Computed values

Within MACE-MPA-0 (machine-learned potential), ordered Ge0.75Si0.25 (P3m1) (remark: without LO-TO splitting) is found to have a highest Γ-point phonon frequency of 330 1/cm.
Within PBE+D3(BJ), NbW3S7Se (Pm) is found to have a shortest Se nearest-neighbour distance of 2.534 angstrom and a maximum first-shell bond length around selenium of 2.537 angstrom.
Within PET-OMat-S (machine-learned potential), CoNiCu2 (P3m1) (-3% biaxial strain in the (0001) plane) is found to have an average volume per atom of 11 A^3/atom.
Within DFT (PBEsol), MgSnZn2O4 (Cm) is found to have a hole conductivity effective mass (directional harmonic mean) of 1.160 m₀.
Within DFT (PBEsol), InGaS3 (C2/m) (+1% biaxial strain in the (001) plane, other dimensions held) is found to have a total energy per atom referenced to zero strain of 1.766 meV per atom and a mean in-plane stress σ∥ (positive = tensile) of 1.523 GPa.
ordered InP0.5As0.5 (P-4m2) (+4.5% uniaxial strain along [001]) was studied in DFT (PBEsol), where its strain averaged over the two transverse directions equals -1.478 %.
Within DFT (PBE), 2H-AgGaO2 (-1.2% biaxial strain in the (0001) plane) is found to have a lowest zone-centre optic mode frequency (negative when imaginary) of 40.33 1/cm.
Within PET-OMat-S (machine-learned potential), Al5GaN6 (P31m) (-4.5% uniaxial strain along [0001], other dimensions held) is found to have a total energy per atom referenced to zero strain of 25.11 meV per atom and an axial stress under uniaxial loading (tensile positive) of -16.24 GPa.
Within PET-OMat-S (machine-learned potential), TiPt2PdSi4 (Pm) (-4.5% biaxial strain in the (001) plane) is found to have an average volume per atom of 15 A^3/atom.
An isolated sheet of ordered GaSe0.5S0.5 (+4% biaxial strain in its plane) was studied in HSE06@PBE (remark: doubtful), where its electron affinity χ equals 4.3 eV.
WVO4 (P2_1/c) was studied in HSEsol, where its largest local spin magnetic moment μ_spin equals 1.917 μ_B.
Si2C3 (I-4m2) (+5.4% shear strain between [110] and [001]) was studied in DFT (PBE), where its total energy per atom referenced to zero strain equals 20.13 meV per atom and its shear stress τ equals 12.48 GPa.